Calculated properties

| Crystal | Theory | Remark | Shortest C-C distance [Å] |
|---|---|---|---|
| diamond-cubic C Σ17 (223)/[1-10] symmetric tilt GB | DFT-r2SCAN | a lower structure may exist | 1.46 |